Calculations on Bi2Sc3Se (Fddd) with DFT-r2SCAN yield a r2SCAN-calculated λ × mean-squared phonon energy of 95 meV² and a logarithmically averaged phonon energy ħω_log of 16.0 meV.

With DFT-r2SCAN, we obtain for AlLiGeSi6As2 (P21/m) a magnetization M of 0.0 μ_B/atom.

Calculations on Ba4ZrTi2SnO12 (R-3m) with DFT-HSE06 yield a D_calc of 6.47 g cm⁻³.

With HSE06 with spin-orbit coupling where it matters, averaged at 300 K, over all directions, we obtain for Sm2O2Te (I4/mmm) (remark: without spin-orbit coupling) a direction-averaged hole mass from HSE06 of 0.46 m₀.

With DFT-r2SCAN, we obtain for the (21-30) face of IrOs3B4 (P-6m2) a surface energy γ of 3.0 J/m².

Calculations on CuAuSiTe3 (Cc) (temperature: 600, bands: hse06, carriers: electrons, doping: 19) with AMSET without the carriers' screening of phonons (r²SCAN's bands fitted to HSE06's, with spin-orbit coupling) yield a relative contribution of polar optical phonons to electron scattering in the pure crystal at 600 K of 71 %, a polar optical phonon scattering rate of electrons in the pure crystal at 600 K of 33.0 per ps and a Seebeck coefficient calculated with AMSET at 600 K and an electron concentration of 10¹⁹ cm⁻³ of -316 uV/K.

With DFT-r2SCAN, we obtain for AlCo2La2 (C2/c) a magnetization M of 0.0 μ_B/atom.

With DFT-PBEsol, we obtain for the (221) surface of TiPdSn (P-4m2) (remark: may be polar) a surface energy γ of 1.7 J/m².

Calculations on Sc3Y2Se5 (P3m1) with DFT-r2SCAN yield an E_form of -1.9 eV atom⁻¹.

With r²SCANh, we obtain for Ga2Se5 (Pnnm) (remark: without LO-TO splitting) a highest optical phonon frequency at Γ of 300 cm^-1.

Calculations on CuCsSiS4 (I4/mcm) (element: Cu) with harmonic phonons in HSE06 (as a correction to r²SCAN's) yield a lowest ω_opt(Γ) from HSE06 (< 0 if imaginary) of 28 cm^-1, a highest Γ-point phonon frequency without LO-TO splitting (HSE06) of 612 cm^-1, a HSE06 frequency of the lowest cell-doubling zone-boundary mode (imaginary modes shown as negative) of 20 cm^-1, a frequency of the most unstable phonon mode in HSE06 (negative, or 0 if all modes are stable) of 0 cm^-1, a phonon ω_max (HSE06) of 625 cm^-1 and an average phonon frequency (HSE06) of 230 cm^-1.

Calculations on PtNiO3 (R3c) with Meep, on r²SCAN+U with the gap of HSE06 yield an ER of the wire-grid polarizer (WGP) at 248 nm of 40.2 dB and a wire-grid polarizer transmittance at 248 nm of 43 %.

Calculations on zinc-blende lithium fluoride (F-43m) with DFT-r2SCAN yield a clamped-ion permittivity ε_∞ computed with the r2SCAN functional of 1.84. When LiF (Fm-3m) is measured, the electronic permittivity is 1.9 (table mostly at 300 K).

Calculations on the (010) face of Os2ReZr6 (Cmcm) with DFT-r2SCAN yield a surface energy γ of 2.1 J/m².

Calculations on the (110) face of Rh2Mo5Ti3 (P4/mmm) with DFT-r2SCAN yield a surface energy γ of 2.5 J/m².

Calculations on GeSi2As (P-3m1) with DFT-HSE06 yield a calculated minimum direct band gap of 1.27 eV.

With DFT-r2SCAN, we obtain for gallium monoxide (Pnnm) a calculated Kane energy E_P of the lowest direct interband transition of 4.31 eV.

Calculations on Sc17CO6N10 (C2/m) with DFT-PBEsol yield a D_calc of 4.47 g cm⁻³, a decomposition energy (negative if stable) of 12 meV per atom and an electronic density of states at the Fermi level N(E_F) of 0.17 per eV per atom.

Calculations on NbTa3Cu2O11 (Cc) with r²SCAN+U yield an E_form of -2.7 eV atom⁻¹.

With HSE06 with spin-orbit coupling where it matters, at 300 K, we obtain for Ga2CaN2 (P-6m2) a hole density-of-states effective mass (HSE06) of 1.12 m₀.

With r²SCAN, quasi-harmonic to first order, we obtain for bazirite (barium zirconium silicate) a mean linear thermal expansion coefficient at 300 K from r2SCAN of 3.0 ×10⁻⁶ K⁻¹, a linear thermal expansivity α averaged from 300 K to 1000 K using the r2SCAN meta-GGA of 4.1 ×10⁻⁶ K⁻¹, a thermodynamic Gruneisen parameter γ_th at T = 300 K from the r2SCAN meta-GGA of 0.50 and a (∂P/∂T)_V at 300 K (r2SCAN) of 0.96 MPa/K.

With Boltzmann equation in r²SCAN+rVV10, we obtain for CuAg3Si2Te6 (P1) (temperature: 300) a direction-averaged lattice contribution to the thermal conductivity at 300 K from Boltzmann transport theory at the r2SCAN level of 0.53 W/(m·K), a smallest principal value of the lattice thermal conductivity tensor at 300 K from the Boltzmann transport equation with r²SCAN of 0.47 W/(m·K), a κ_L,max/κ_L,min at 300 K (r2SCAN, BTE) of 1.27, an average phonon broadening relative to mode frequency at 300 K from the BTE with the r2SCAN functional of 6.44 % and a fraction of the phonon thermal conductivity carried by interband tunneling at 300 K (r2SCAN BTE) of 24.25 %.

With r²SCAN, from the optical spectrum, we obtain for Nb4Fe2Sr3O11 (P4/mmm) (wavelength: 633, thickness: 10) a Drude plasma energy ħω_p of 2.83 eV.

With r²SCAN+rVV10, we obtain for the (110) face of MgCs2GeTe4 (I-42m) (remark: may be polar) a surface energy γ of 0.7 J/m².